compound & case & theory & remark & result \\
\hline
MoCp2Cl2 adsorbed on Mo(110) precovered with 14.3 Zn per nm² & 1.75 nm² cell & RPBE//rev-vdW-DF2 & the same calculation in rev-vdW-DF2 missed its lab check on clean surfaces & energy of adsorption (negative = exothermic) -0.02 eV \\
Ir(EtCp)(cod) adsorbed on Ir(111) precovered with 5.6 CO per nm² & 1.61 nm² cell, cod: 1,5-cyclooctadiene & RPBE//rev-vdW-DF2 & the same calculation in rev-vdW-DF2 missed its lab check on clean surfaces & energy of adsorption (negative = exothermic) 0.74 eV; ΔΔE_ads vs. clean surface (positive = weaker binding) 0.49 eV \\
MoCl$_5$ on fluorinated monoclinic HfO$_2$(001) with F_br at 7.6 nm⁻² & coverage 0.95 per nm², intact & rev-vdW-DF2//r2SCAN+rVV10 & not checked against measurements; one of several forms of this termination; the surface is metastable, as it has a lower form & adsorption energy, defined as E(adsorbate/surface) − E(surface) − E(free adsorbate) -1.32 eV \\
CH$_4$ on GaN(10$\bar{1}$0) capped by one F per surface Ga and one H per surface N & coverage 1.01 per nm², intact & RPBE-D3//r2SCAN+rVV10 & not checked against measurements & adsorption energy, defined as E(adsorbate/surface) − E(surface) − E(free adsorbate) -0.23 eV \\
Sn(NMe2)4 adsorbed on bare rutile TiO2(110) & coverage 0.87 per nm², intact & ωB97M-V//r2SCAN+rVV10 & not checked against measurements; depends on the slab's thickness; at best metastable, as a reacted form is lower in r2SCAN+rVV10 & adsorption energy, defined as E(adsorbate/surface) − E(surface) − E(free adsorbate) -2.25 eV \\
Al(Me-amd)(CH3)2 adsorbed on Al-terminated Ni2Al3(10-11) & Me-amd: N,N'-dimethylacetamidinate & RPBE//rev-vdW-DF2 & the same calculation in rev-vdW-DF2 missed its lab check & energy of adsorption (negative = exothermic) -0.51 eV; ΔE$_{form}$ (ref. Al(s), CH$_4$(g), NH$_3$(g), H$_2$(g)) 5.13 eV \\
CH$_3$CH$_2$OH on Ru(0001) precovered with C8H12 (1,5-cyclooctadiene) at 1.3 per nm² & 1.59 nm² cell, cod: 1,5-cyclooctadiene & r2SCAN+rVV10//rev-vdW-DF2 & the same calculation in rev-vdW-DF2 missed its lab check on clean surfaces & energy of adsorption (negative = exothermic) -0.81 eV \\
MoF$_6$ on fluorinated cubic bixbyite In$_2$O$_3$(111) with F_br at 3.4 nm⁻² & coverage 0.56 per nm², intact & RPBE-D3//r2SCAN+rVV10 & not checked against measurements; at best metastable, as a reacted form is lower in r2SCAN+rVV10; a bond of the surface opens & adsorption energy, defined as E(adsorbate/surface) − E(surface) − E(free adsorbate) -0.52 eV \\
adsorbed H$_2$O$_2$ on Rh(111) bearing 1.3 preadsorbed 1,1,1,5,5,5-hexafluoroacetylacetonate (hfac) groups per nm² & 1.57 nm² cell, hfac: hexafluoroacetylacetonate & r2SCAN+rVV10//rev-vdW-DF2 & the same calculation in rev-vdW-DF2 missed its lab check on clean surfaces; an adsorbed state may be short-lived; the slab's lower magnetic state isn't used & energy of adsorption (negative = exothermic) -1.20 eV \\
EtSH adsorbed on bare 4H-SiC(11-20) & coverage 0.93 per nm², intact & RPBE-D3//r2SCAN+rVV10 & the same calculation in r2SCAN+rVV10 missed its lab check; at best metastable, as a reacted form is lower in r2SCAN+rVV10 & adsorption energy, defined as E(adsorbate/surface) − E(surface) − E(free adsorbate) -1.45 eV \\
AlH(CH$_3$)$_2$ adsorbed on Al/Cu-terminated η2-CuAl(001) (axes b < c < a) & - & optB88-vdW//rev-vdW-DF2 & the same calculation in rev-vdW-DF2 missed its lab check & energy of adsorption (negative = exothermic) -1.75 eV; formation energy referenced to solid Al and gas-phase CH$_4$ and H$_2$ -0.14 eV \\
bis(cyclopentadienyl)ruthenium(II) adsorbed on a bare GaSb(110) slab & coverage 0.63 per nm², intact & RPBE-D3//r2SCAN+rVV10 & the same calculation in r2SCAN+rVV10 missed its lab check & adsorption energy, defined as E(adsorbate/surface) − E(surface) − E(free adsorbate) -0.51 eV \\
NiCl$_2$ adsorbed on the I-precovered (5.2 nm⁻²), Ni/Si-terminated NiSi(111) surface & 1.16 nm² cell & RPBE//rev-vdW-DF2 & the same calculation in rev-vdW-DF2 missed its lab check on clean surfaces; the layer rearranges into a higher form than its reference, and a lower one may exist; it may split as it lands & energy of adsorption (negative = exothermic) -1.17 eV; ΔΔE_ads vs. clean surface (positive = weaker binding) 1.78 eV \\
GaEt3 adsorbed on fluorinated β-Ga2O3(010), with 2.9 terminal F and 8.7 bridging F per nm² & coverage 0.73 per nm², intact & r2SCAN+rVV10 & not checked against measurements; the surface is metastable, as it has a lower form; at best metastable, as a reacted form is lower in r2SCAN+rVV10 & adsorption energy, defined as E(adsorbate/surface) − E(surface) − E(free adsorbate) -1.39 eV \\
SiCl$_4$ adsorbed on Si-terminated IrSi(011) (b < a < c) precovered with 10.2 P nm⁻² & 1.57 nm² cell & rev-vdW-DF2 & this method missed its lab check on clean surfaces & energy of adsorption (negative = exothermic) -0.35 eV; ΔΔE_ads vs. clean surface (positive = weaker binding) 0.09 eV \\